Computed values

[r²SCAN + Boltzmann transport with a constant mean free path] BaGe3 in P63/mmc, r2SCAN structure (remark: this method missed its lab check; so anisotropic that a polycrystal's value can lie far from the mean): apparent carrier conc. n_Hall at 295 K (from magnitude of avg. RH) = 0.602 ×10²² cm⁻³, Hall-effect mobility at 295 K per nm of carrier mean free path = 5.86 cm²/(V s)
[LAK + Boltzmann transport with a constant mean free path] Cu4Y3Si4 in Immm, r2SCAN-optimized geometry with lattice parameters a < b < c (remark: the same calculation in r2SCAN missed its lab check; so anisotropic that a polycrystal's value can lie far from the mean): apparent carrier conc. n_Hall at 295 K (from magnitude of avg. RH) = 0.789 ×10²² cm⁻³, Hall-effect mobility at 295 K per nm of carrier mean free path = 2.61 cm²/(V s)
[r²SCAN with spin–orbit coupling + Boltzmann transport with a constant mean free path] Ir2BaSi2 in P21/c, r²SCAN geometry, b < c < a setting (remark: the same calculation in r2SCAN missed its lab check; so anisotropic that a polycrystal's value can lie far from the mean): apparent carrier conc. n_Hall at 295 K (from magnitude of avg. RH) = 1.51 ×10²² cm⁻³, Hall-effect mobility at 295 K per nm of carrier mean free path = 1.04 cm²/(V s)
[LAK + Boltzmann transport with a constant mean free path] AlLa in Cmcm, r2SCAN-optimized geometry, lattice parameters a > b > c (remark: the same calculation in r2SCAN missed its lab check; so anisotropic that a polycrystal's value can lie far from the mean): apparent carrier conc. n_Hall at 295 K (from magnitude of avg. RH) = 1.52 ×10²² cm⁻³, Hall-effect mobility at 295 K per nm of carrier mean free path = 1.09 cm²/(V s)
[r²SCAN + Boltzmann transport with a constant mean free path] Pd2B in Pnnm, r2SCAN cell and atomic positions, with b > a > c (remark: this method missed its lab check; so anisotropic that a polycrystal's value can lie far from the mean): apparent carrier conc. n_Hall at 295 K (from magnitude of avg. RH) = 8.12 ×10²² cm⁻³, Hall-effect mobility at 295 K per nm of carrier mean free path = 0.644 cm²/(V s)
[PBEsol + Boltzmann transport with a constant mean free path] Cs7O in P-6m2, r2SCAN-relaxed structure (remark: the same calculation in r2SCAN missed its lab check): apparent carrier conc. n_Hall at 295 K (from magnitude of avg. RH) = 0.413 ×10²² cm⁻³, Hall-effect mobility at 295 K per nm of carrier mean free path = 2.37 cm²/(V s)
[HSE06 + Boltzmann transport with a constant mean free path] FeTaP in Pnma, structure optimized with r2SCAN, axes chosen so that c > a > b (remark: the same calculation in r2SCAN missed its lab check): apparent carrier conc. n_Hall at 295 K (from magnitude of avg. RH) = 3.48 ×10²² cm⁻³, Hall-effect mobility at 295 K per nm of carrier mean free path = 0.474 cm²/(V s)
[LAK + Boltzmann transport with a constant mean free path] YNi4P2 in P42/mnm, r2SCAN structure (remark: the same calculation in r2SCAN missed its lab check): apparent carrier conc. n_Hall at 295 K (from magnitude of avg. RH) = 2.29 ×10²² cm⁻³, Hall-effect mobility at 295 K per nm of carrier mean free path = 1.66 cm²/(V s)
[LAK + Boltzmann transport with a constant mean free path] CuBe in Pm-3m, r2SCAN structure (remark: the same calculation in r2SCAN missed its lab check): apparent carrier conc. n_Hall at 295 K (from magnitude of avg. RH) = 13.6 ×10²² cm⁻³, Hall-effect mobility at 295 K per nm of carrier mean free path = 0.723 cm²/(V s)
[LAK + Boltzmann transport with a constant mean free path] Rh3La7 in P63mc, r2SCAN-relaxed structure (remark: the same calculation in r2SCAN missed its lab check): apparent carrier conc. n_Hall at 295 K (from magnitude of avg. RH) = 5.60 ×10²² cm⁻³, Hall-effect mobility at 295 K per nm of carrier mean free path = 0.390 cm²/(V s)
[LAK + Boltzmann transport with a constant mean free path] Cs in P63/mmc, r2SCAN structure (remark: the same calculation in r2SCAN missed its lab check): apparent carrier conc. n_Hall at 295 K (from magnitude of avg. RH) = 0.870 ×10²² cm⁻³, Hall-effect mobility at 295 K per nm of carrier mean free path = 2.25 cm²/(V s)
[HSE06 + Boltzmann transport with a constant mean free path] titanium silicocarbide MAX phase, r2SCAN-relaxed structure (remark: the same calculation in r2SCAN missed its lab check): apparent carrier conc. n_Hall at 295 K (from magnitude of avg. RH) = 4.38 ×10²² cm⁻³, Hall-effect mobility at 295 K per nm of carrier mean free path = 0.957 cm²/(V s)
[r²SCAN + Boltzmann transport with a constant mean free path] InRhLu in Pnma, structure optimized with r2SCAN, axes chosen so that c > a > b (remark: this method missed its lab check; so anisotropic that a polycrystal's value can lie far from the mean): apparent carrier conc. n_Hall at 295 K (from magnitude of avg. RH) = 2.05 ×10²² cm⁻³, Hall-effect mobility at 295 K per nm of carrier mean free path = 1.73 cm²/(V s)
[HSE06 + Boltzmann transport with a constant mean free path] InRuSc2 in P4/mmm, r2SCAN-relaxed structure (remark: the same calculation in r2SCAN missed its lab check): apparent carrier conc. n_Hall at 295 K (from magnitude of avg. RH) = 1.26 ×10²² cm⁻³, Hall-effect mobility at 295 K per nm of carrier mean free path = 2.56 cm²/(V s)
[LAK + Boltzmann transport with a constant mean free path] Bi3Sr2 in Pnna, r2SCAN-optimized geometry, lattice parameters a > b > c (remark: the same calculation in r2SCAN missed its lab check; without dispersion, so weakly bound layers or chains may lie too far apart; so anisotropic that a polycrystal's value can lie far from the mean): apparent carrier conc. n_Hall at 295 K (from magnitude of avg. RH) = 0.930 ×10²² cm⁻³, Hall-effect mobility at 295 K per nm of carrier mean free path = 1.61 cm²/(V s)
[PBEsol + Boltzmann transport with a constant mean free path] Ir4LaB4 in P42/n, r2SCAN-relaxed structure (remark: the same calculation in r2SCAN missed its lab check; so anisotropic that a polycrystal's value can lie far from the mean): apparent carrier conc. n_Hall at 295 K (from magnitude of avg. RH) = 0.702 ×10²² cm⁻³, Hall-effect mobility at 295 K per nm of carrier mean free path = 3.05 cm²/(V s)
[HSE06 + Boltzmann transport with a constant mean free path] Ga3Au6Sr2 in R-3c, r2SCAN-relaxed structure (remark: the same calculation in r2SCAN missed its lab check): apparent carrier conc. n_Hall at 295 K (from magnitude of avg. RH) = 0.651 ×10²² cm⁻³, Hall-effect mobility at 295 K per nm of carrier mean free path = 3.44 cm²/(V s)
[HSE06 + Boltzmann transport with a constant mean free path] Ni5SrP3 in Cmcm, crystal structure from r2SCAN, cell edges a, c, b in order of increasing length (remark: the same calculation in r2SCAN missed its lab check): apparent carrier conc. n_Hall at 295 K (from magnitude of avg. RH) = 4.29 ×10²² cm⁻³, Hall-effect mobility at 295 K per nm of carrier mean free path = 0.645 cm²/(V s)
[PBEsol + Boltzmann transport with a constant mean free path] Heusler SnHfNi2, r2SCAN-relaxed structure (remark: the same calculation in r2SCAN missed its lab check): apparent carrier conc. n_Hall at 295 K (from magnitude of avg. RH) = 2.02 ×10²² cm⁻³, Hall-effect mobility at 295 K per nm of carrier mean free path = 2.32 cm²/(V s)
[r²SCAN with spin–orbit coupling + Boltzmann transport with a constant mean free path] Ta5B6 in Cmmm, r2SCAN structure, axes a < c < b (remark: the same calculation in r2SCAN missed its lab check): apparent carrier conc. n_Hall at 295 K (from magnitude of avg. RH) = 2.10 ×10²² cm⁻³, Hall-effect mobility at 295 K per nm of carrier mean free path = 2.21 cm²/(V s)
[PBEsol + Boltzmann transport with a constant mean free path] CsCl-type BeTi, r2SCAN-relaxed structure (remark: the same calculation in r2SCAN missed its lab check): apparent carrier conc. n_Hall at 295 K (from magnitude of avg. RH) = 0.375 ×10²² cm⁻³, Hall-effect mobility at 295 K per nm of carrier mean free path = 5.07 cm²/(V s)
[PBEsol + Boltzmann transport with a constant mean free path] Ga3Ni2 in P-3m1, r2SCAN-relaxed structure (remark: the same calculation in r2SCAN missed its lab check): apparent carrier conc. n_Hall at 295 K (from magnitude of avg. RH) = 3.16 ×10²² cm⁻³, Hall-effect mobility at 295 K per nm of carrier mean free path = 1.53 cm²/(V s)
[r²SCAN with spin–orbit coupling + Boltzmann transport with a constant mean free path] Sn3Zr5S in P63/mcm, r2SCAN-relaxed structure (remark: the same calculation in r2SCAN missed its lab check; so anisotropic that a polycrystal's value can lie far from the mean): apparent carrier conc. n_Hall at 295 K (from magnitude of avg. RH) = 3.65 ×10²² cm⁻³, Hall-effect mobility at 295 K per nm of carrier mean free path = 0.529 cm²/(V s)
[HSE06 + Boltzmann transport with a constant mean free path] KZrS2 in R-3m, r2SCAN structure (remark: the same calculation in r2SCAN missed its lab check; the lattice has imaginary phonons at 295 K in one or more functionals; so anisotropic that a polycrystal's value can lie far from the mean; numerically unsure, as it hardly conducts in one direction): apparent carrier conc. n_Hall at 295 K (from magnitude of avg. RH) = 1.80 ×10²² cm⁻³